DFT results

crystal	symmetry	case	functional	remark	result
aqueous [Zr(C4H3O6)(OH)2(H2O)2]⁻	-	distorted pentagonal bipyramidal, singlet, ligand bound by 1 alcohol O, 1 alcohol OH and 1 carboxyl O, protonated at coordinated alcohol O; ligand, in any protonation state: L-tartrate	B3LYP-D4/C-PCM with no outer waters	-	longest bond length from Zr to water 2.301 Å
amorphous Ga-Zn-O with Ga:Zn = 2:1	-	O atom (neighbours Ga at 1.85 Å (which has 4 O), Ga at 1.86 Å (4 O), Zn at 1.99 Å (4 O)), quenched, defect-free, sample ID 8, 1 eV broadening applied, energy calibrant: measured ZnO peak	r2SCAN with half a core hole	not checked against measurements; a learned potential made the glass	peak cross-section of the O K-edge absorption (1st of 2 peaks) 1.34 Mb; peak cross-section of the O K-edge absorption (2nd of 2 peaks) 0.75 Mb
the reaction NiCp(NO)* → Ni(NO)* + (Cp)* on Al/Ni-terminated NiAl(110) precovered with 4.3 C2H5 per nm²	-	0.94 nm² cell	harmonic transition-state theory on RPBE//rev-vdW-DF2	the layer rearranges into a higher form than its reference, and a lower one may exist; a lower path may have been missed; only an estimate, as no saddle converged; may be too fast, as any rise to the separated fragments isn't counted	log10 of the reaction probability per collision from the gas (300 °C, if the layer doesn't block it) -31.3
hydroxylated monoclinic HfO2(001), with 7.6 bridging OH per nm², then modified (OH replaced by Br: 0.9 per nm²)	-	recoil ejection of Br from the surface, outermost Br atom with 1 Br-Hf bond to the surface, recoil along the outward surface normal, 1.06 nm² cell, 0 K	PBEsol on r2SCAN geometries	not checked against measurements	frozen-atom removal energy (to take neutral Br far away with every atom frozen) 5.22 eV
beta-Ga2O3	C2/m, #12	Sr_{Ga} defect, charge +1, spin 1, on the Ga site with 6 O at a mean 2.00 Å, about Cs symmetry, nucleus: Ga with 6 O at 1.93 to 2.08 Å, 4.11 Å from the atom with the most spin, mean of 2 alike	PBEsol on HSE06 geometries	a lower, rearranged state exists	quadrupole coupling eQVzz/h of ⁶⁹Ga 17.4 MHz; net spin on the atom (in its Voronoi cell) 0.002 electrons
Si(100)-(2×1), with one H on each dimer atom	-	band of the antisymmetric B-H stretch of BH2 bonded to B (one mode per cell) at the reacting site after the step Si-H* + B2H6 → Si-B2H5* + H2, 1.2 nm² cell	DFT-PBEsol	not checked against measurements; the product may have lower forms; rough, from few k-points	infrared intensity (per cell, summed over both in-plane directions) 15 km/mol
hydroxylated α-cristobalite SiO2(101) (single silanols, 4.9 OH/nm²)	-	reaction Al-O-H* + TiCl4 → Al-O-TiCl3* + HCl (next cycle's ligand exchange; following O-H* + AlMe3 → O-AlMe2* + CH4 and then O-AlMe2* + H2O → O-AlMe(OH)* + CH4 and then O-AlMe(OH)* + H2O → O-Al(OH)2* + CH4; the grafted Al is bonded to one O and one OH of the surface), lateral cell size 1.63 nm²	transition-state theory on rev-vdW-DF2//r2SCAN+rVV10	r2SCAN+rVV10 missed its lab check on barriers; the starting surface has a lower form	log10 of the rate of crossing the barrier in s⁻¹ (from the gas at 1 Torr, per free site, 300 °C) 4.2; log10 of the rate of crossing the barrier in s⁻¹ (from the gas at 1 Torr, per free site, 400 °C) 3.8; log10 of the rate constant of crossing the barrier in s⁻¹ (from the adsorbed state, 100 °C) 6.7; log10 of the rate constant of crossing the barrier in s⁻¹ (from the adsorbed state, 200 °C) 8.1; log10 of the rate constant of crossing the barrier in s⁻¹ (from the adsorbed state, 300 °C) 9.1; log10 of the rate constant of crossing the barrier in s⁻¹ (from the adsorbed state, 400 °C) 9.7
GaP	F-43m, #216	lattice P atom given an initial recoil energy, 144-atom simulation box at 0 K, individual trajectory at recoil energy 20.6 eV, 4 bonded Ga neighbours, impulse along [-0.08 -1 -0.75] at 33° to the direction towards one of them, P atom 3.8 Å forward along the recoil axis and 0.6 Å off it	RPBE on r2SCAN geometries	not checked against measurements	potential energy over the perfect crystal's (at the trajectory's highest frame) 14.94 eV
bare Ru(0001)	-	N atom (in C8H24N4Ta; bonded to 2 C and Ta, and to Ru of the surface; N-C 1.46 to 1.47 Å, N-Ta 2.08 Å, N-surface Ru 2.25 Å) of reacted Ta(NMe2)5 (split into C8H24N4Ta (on Ru) and C2H6N (on Ru)), coverage 0.99 per nm²	r2SCAN ΔSCF on r2SCAN+rVV10 geometries	not checked against measurements; other products may be lower	core-level N 1s binding-energy shift (relative to N bonded to 2 C and Ta in gaseous Ta(NMe2)5, a mean over 5 such atoms, after adding the adsorbate-free surface's work function) 1.10 eV; initial-state part of the N 1s shift (relative to N bonded to 2 C and Ta in gaseous Ta(NMe2)5, a mean over 5 such atoms, after adding the adsorbate-free surface's work function) 3.25 eV; final-state (screening) part of the N 1s shift (relative to N bonded to 2 C and Ta in gaseous Ta(NMe2)5, a mean over 5 such atoms, after adding the adsorbate-free surface's work function) -2.15 eV
C	Fd-3m	S on C's site next to a vacancy of C, net spin 0 μB at charge 0 and 1 μB at charge -1	DD-r2SCAN	such values missed their lab check	emission width at 0 K (electron capture at charge 0) 0.33 eV; emission width at 0 K (hole capture at charge -1) 0.33 eV
Ta in place of one Co atom 3.8 Å below the Co/Si-terminated CoSi2(110) surface	-	-	BEEF-vdW on rescaled rev-vdW-DF2 geometries	the same calculation in rev-vdW-DF2 missed its lab check on pure metals; metastable, as the impurity lies lower away from the site	substitution energy (Ta taken from solid Ta, Co returned to ferromagnetic solid Co) 2.24 eV
4H-SiC	P63mc, #186	As_{Si}-Al_{Si} pair, 4H polytype, charge 0, on the Si site with 4 C at 1.89 to 1.90 Å and the Si site with 4 C at 1.88 to 1.89 Å, atom: C with 2 Si at 1.87 Å, 1 As at 1.89 Å and 1 Al at 1.99 Å, 1.9 Å from the defect	r2SCAN ΔSCF	such values missed their lab check	core-level C 1s binding-energy shift (relative to the same site in the perfect crystal) 0.10 eV; core-level C 1s binding-energy shift (relative to the mean over C's sites in the perfect crystal) 0.13 eV; initial-state part of the C 1s shift (relative to the same site in the perfect crystal) 0.18 eV; final-state (screening) part of the C 1s shift (relative to the same site in the perfect crystal) -0.08 eV
rutile GeO2	-	Zn_{Ge} defect, charge -1, spin 1/2, about D2h symmetry	hybrid DFT (HSE06)	-	net spin on all the Ge atoms -0.02 electrons; net spin on all the O atoms 0.83 electrons; net spin on all the Zn atoms 0.19 electrons
HfB2	P6/mmm, #191	V_Hf–C complex, C neighboring 3 B, matrix B moved off the regular sites, counting the energy to form the vacancy, diamond as C source, removed Hf sent to its elemental reservoir	PBEsol on rescaled r2SCAN geometries	not checked against measurements	solution energy (without zero-point energy) 8.61 eV
wurtzite-structured Al0.86B0.14N(0001) thin film with molybdenum-terminated MoN(0001) top and bottom electrodes shorted together	-	8 cation planes thick, ordered alloy with zigzag chains of the rarer cation, NiAs-type MoN strained to fit the film, single domain, planes counted from the interface that the polarization points away from	r2SCAN+rVV10	not checked against measurements; the electrode is strained by up to 6.4%; an interface reacted	mean cation Bader charge in cation plane 1 2.36 e; mean cation Bader charge in cation plane 2 2.36 e; mean cation Bader charge in cation plane 3 2.36 e; mean cation Bader charge in cation plane 4 2.36 e; mean cation Bader charge in cation plane 5 2.36 e; mean cation Bader charge in cation plane 6 2.36 e
F on O's site in amorphous In-Ga-Zn oxide (In:Ga:Zn = 2:1:3)	-	at an O site originally bonded to Zn at 1.98 Å, Zn at 2.02 Å, In at 2.07 Å, In at 2.23 Å	DFT (r2SCAN)	a learned potential made the glass; not checked against measurements; one site in one model	Fermi level, counted upwards from the conduction band minimum, at which the ion takes two electrons and parts into a neutral O vacancy and a distant ion (charge +1) 0.54 eV
WC	P-6m2, #187	V_W–B complex, vacancy creation plus B insertion beside 2 C, B2H6 dissociating to supply B and give off H2, removed W at the pure element's chemical potential	PBEsol on rescaled r2SCAN geometries	not checked against measurements	solution energy (without zero-point energy) 5.68 eV; solution energy (with zero-point energy from r2SCAN) 5.37 eV
AlN(10-10), with one OH on each top Al and one H on each top N	-	etch step *Al + *OH + HF(g) + HF(g) → *Al-F + HF(g) + H2O(g) (HF turning OH into H2O, with a second HF as the proton's relay), 0.93 nm² cell	r2SCAN+rVV10	the surface is metastable, as it has a lower form; charges from the smooth valence density	Bader charge of the reacting O atom at the transition state -1.47 e
clean (0001) face of α-phase Al2O3	-	band of the Al-F stretch of F bonded to Al (one mode per cell) at the reacting site after the step MoF6 → MoF5* + F*, A_cell = 1.4 nm²	DFT-PBEsol	the product may have lower forms	mean length of the stretching bonds 1.673 Å
an α-In2Se3-type monolayer of Ga2Se2Te (Se-Ga-Se-Ga-Te from the bottom)	-	the polar form is the one with its fourfold metal below, uniform polarization reversal at fixed lattice, starting with the fourfold metal below and sixfold above, s is the path length over all atoms	r2SCAN+rVV10	not checked against measurements	height of the middle anion above the metals' mean at s = 4.71 Å -0.38 Å
a 5-atom Au cluster on bare InP(110)	-	lowest flat-lying form	r2SCAN+rVV10	may include a change of the surface itself; the flat form isn't level	shortest Au-Au distance within the cluster 2.66 Å; shortest distance to a surface P atom 2.28 Å; net Bader charge on the cluster -0.74 e; net Hirshfeld spin moment on the cluster 0.0 μB; adhesion energy against the free cluster frozen in this shape (positive if bound) 7.11 eV
gas-phase oxidative-addition pathway from Ru(PF3)4 + CH4 to RuH(CH3)(PF3)4	-	-	ωB97X-D3(BJ)	-	activation entropy at 298 K and 1 bar (from separated reactants, singlet path) -145.5 J/(mol K); zero-point contribution to the activation enthalpy (from separated reactants, singlet path) -1.9 kJ/mol
polar orthorhombic (Pca21) ZrO2 with Gd on 12.5% of the cation sites and compensating vacancies on 3.12% of the O sites	-	clamped to the polar phase's (111) plane at +2% biaxial strain, in its own lowest orientation, one quasi-random Zr28Gd4O62 cell	DFT-PBEsol	not checked against measurements; the polar phase is strongly distorted; a more distorted form of the stress-free polar phase is lower; the best-oriented polar phase is strongly distorted	energy relative to the polar Pca21 film 0.0 meV per formula unit
Pd2Al3	P-3m1, #164	-	RPBE on rescaled r2SCAN geometries	not checked against measurements	bulk ballistic conductance per area at 300 K (along [0001]) 0.456 ×10¹⁵ S/m²